β-Si3N4, vanadium replacing silicon, charge -2, spin 3/2, about Cs symmetry, nucleus: Si with 4 N at 1.65 to 1.77 Å, 3.0 Å from the atom with the most spin, mean of 2 alike
functional: PBEsol on HSE06 geometries
remark: the isotropic part lacks core polarization
²⁹Si isotropic hf coupling (A_xx + A_yy + A_zz)/3: -14.4 MHz
axial spin-dipolar term b of the ²⁹Si A-tensor (A∥ = a_iso + 2b): -0.68 MHz

homogeneous gas-phase protolytic reaction between RuOF4 and HI producing RuOF3I and HF
functional: ωB97M-V//ωB97X-D3(BJ)
Eckart κ(T) for the highest transition state at T = 100 °C: 1.5
Eckart κ(T) for the highest transition state at T = 200 °C: 1.3
Eckart κ(T) for the highest transition state at T = 300 °C: 1.2
Eckart κ(T) for the highest transition state at T = 400 °C: 1.1

uncovered (0001) face of ruthenium, gain peak (mostly the umbrella of CH3 bonded to Al) in the infrared difference spectrum (after less before, reacting groups only, field normal to the surface, 20 cm-1 line width) of the step AlMe3 → AlMe2* + Me*, 1.0 nm² cell
functional: r2SCAN+rVV10
remark: not checked against measurements; the product may have lower forms
increase in I_IR per cell, reported as one line of the same peak amplitude: 9.9 km/mol

monoclinic ZrO2, molybdenum replacing zirconium, charge -1, spin 3/2, about C1 symmetry, nucleus: O with 2 Zr at 2.04 to 2.08 Å and 1 Mo at 2.06 Å, 2.06 Å from the atom with the most spin
functional: r2SCAN on HSE06 geometries
remark: the sign means little, as η is near 1
oxygen-17 quadrupole coupling constant (QCC): -1.35 MHz

clean GaP(110) surface, reaction H2Se(g) → SeH* + H* (dissociative adsorption; SeH goes to the Ga atom and H to the P atom) at two bonded surface atoms (bare Ga and bare P), 1.25 nm² cell
functional: transition-state theory on HSE06-D3(BJ)//r2SCAN+rVV10
remark: r2SCAN+rVV10 missed its lab check on barriers
log10 of the barrier-crossing rate in s⁻¹ per vacant site from the gas phase at 550 °C and 1 Torr: 4.5
log10 of the barrier-crossing rate in s⁻¹ per vacant site from the gas phase at 700 °C and 1 Torr: 4.3
log10(k/s⁻¹) from the adsorbed state at 400 °C: 8.0
log10(k/s⁻¹) from the adsorbed state at 550 °C: 9.0
log10(k/s⁻¹) from the adsorbed state at 700 °C: 9.7

interstitial Ge atom in Si-rich hydrogenated amorphous silicon nitride (a-SiN:H) containing 13 at.% H, charge 0, mean over cells' lowest sites
functional: DFT-r2SCAN
remark: this method missed its lab check; the glass is a bond-switching model
separation of the germanium atom from its closest neighbor: 1.73 angstrom

amorphous In-Ga-Zn oxide (In:Ga:Zn = 3:1:2), O atom (neighbours Ga at 1.83 Å (which has 4 O), Ga at 1.96 Å (4 O), In at 2.16 Å (4 O); 2.37 Å from the defect) at interstitial H (charge -1; as H on metal; nearest metals Ga at 1.7 Å, In at 1.9 Å, In at 2.3 Å, Zn at 3.2 Å and Ga at 3.5 Å)
functional: r2SCAN ΔSCF
remark: not checked against measurements; a learned potential made the glass; usually not the lowest form at this charge; without the cell's charged background, about 0.2 eV higher per unit of positive charge
E_B(O 1s) − ⟨E_B(O 1s, defect-free film)⟩: 0.31 eV

gas-phase dissociative electron attachment e⁻ + AsH(NEtMe)2 → AsH(NEtMe) + NEtMe⁻
functional: CCSD(T)//ωB97X-D3(BJ)
remark: not checked against measurements
thermochemical threshold E_th(0 K): 1.74 eV

the reaction Ir(C2H4)2(Cp)* → Ir(C2H4)(Cp)* + C2H4* on Ir(111) precovered with 5.0 O per nm², 1.61 nm² cell
functional: rev-vdW-DF2
remark: this method missed its lab check on clean surfaces' barriers; the clean surface's value is doubtful
change in apparent activation energy relative to the clean surface, both measured from the gas phase: 0.15 eV

reaction Rh(MeCp)(chd)* → Rh(MeCp)* + chd* on Rh(211) precovered with 7.9 O per nm², 1.78 nm² cell, chd: 1,3-cyclohexadiene
functional: RPBE//rev-vdW-DF2
remark: the barrier may be too high, as the path starts above the reactants' lowest state; the surface itself rearranges; the layer rearranges into a higher form than its reference, and a lower one may exist; it binds differently on the clean surface; the clean surface's value is doubtful
change in apparent activation energy relative to the clean surface, both measured from the gas phase: 3.28 eV

amorphous InGaZnO_x (In/Ga/Zn molar ratio 2/1/3), O atom (bonded to 2 In and 1 Zn; 3.19 Å from the defect) at interstitial H (charge -1; as H on metal; nearest metals Ga at 1.6 Å, In at 1.9 Å, Zn at 2.7 Å, Zn at 3.0 Å and Ga at 3.2 Å)
functional: DFT-r2SCAN
remark: not checked against measurements; a learned potential made the glass; usually not the lowest form at this charge; without the cell's charged background, about 0.2 eV higher per unit of positive charge; with the core hole its sign may differ
O 1s XPS binding energy shift (initial-state approximation) referenced to the mean of all O sites in the defect-free film: -0.51 eV
initial-state O 1s core-level binding energy shift relative to the same atom in the defect-free structure: -0.13 eV

gaseous Te(SH)2, name: bis(sulfanyl)tellurium
functional: binary-encounter-Bethe (BEB) theory on G0W0 levels//ωB97X-D3(BJ)
remark: not checked against measurements
electron energy at the ionization cross section maximum: 56 eV